Simulation summary

| Formula | Space group | experimental value | Method | Calculated energy band gap [eV] |
|---|---|---|---|---|
| monoclinic BaHg(CO₃)₂ | P2₁/c | - | DD-r²SCANH with spin-orbit coupling | 6.85 |
| tetragonal ditungsten trinitride (W₂N₃) | I4/mmm | - | DFT (PBE) | 0.00 |
| monoclinic BaP₆Te | P2₁/m | - | HSE06 hybrid DFT | 1.95 |
| ScNiCuGa | F-43m | - | DFT (PBE) | 0.00 |
| rhombohedral Be₃Sc₂O₃(BO₃)₂ | R3 | - | r2SCAN meta-GGA | 4.82 |
| tetragonal GdLu₅Al₂C₂ | P4/mmm | - | r2SCAN meta-GGA | 0.00 |
| CaTaO2N | Pna21 | CaTaO2N (perovskite, Pnma): optical gap 2.4 eV (powder, 298 K, diffuse reflectance onset) | r²SCAN+rVV10 | 1.92 |
| orthorhombic Cs₂Rb₂SeS₃ | Pmm2 | - | HSE06 hybrid DFT | 2.40 |
| orthorhombic HfTi₂N₃Br₃ | Pmmn | - | DFT (PBE) | 0.49 |
| tetragonal Li₈Al₃As | I4̄m2 | - | DFT (PBE) | 0.00 |
| RbBaAuO2 | Cmcm | - | r2SCAN meta-GGA | 2.34 |
| S3O4F6 | C2 | - | r²SCAN+D4 | 4.29 |